At the r²SCAN+D3(BJ) level, a two-dimensional crystal of Sn2S3Se in No. 8 (3 layers) shows a hole mass (harmonic mean over directions) of 0.477 m_e.
At the GGA-PBEsol level, Al2InGaP4 in P-42m shows a hole mass (harmonic mean over directions) of 0.278 m_e, a highest zone-centre vibration of the computed cell of 422.8 cm⁻¹ and an energy of mixing from In3GaP4 and Al3GaP4 in the P-43m structure of 7.353 meV/atom.
At the GGA-PBE level, SnGe2Si5 in No. 8 (remark: doubtful: the gap is so narrow that the bands may be inverted) shows a hole mass (harmonic mean over directions) of 0.140 m_e.
At the LDA level, PtZrS2Se2 in No. 6 shows a hole mass (harmonic mean over directions) of 0.698 m_e.
At the GGA-PBE level, GaAlNaKTe4 in No. 23 shows a hole mass (harmonic mean over directions) of 0.568 m_e.
According to GGA-PBEsol, SnSi2GeO8 in No. 1 (remark: doubtful) has a hole mass (harmonic mean over directions) of 3.344 m_e.
According to r²SCAN, Ba3SrMg2P3Cl3 in Cm has a hole mass (harmonic mean over directions) of 0.839 m_e.
At the GGA-PBEsol level, zircon-type LuVO4 in I41/amd (remark: doubtful) shows a hole mass (harmonic mean over directions) of 7.234 m_e.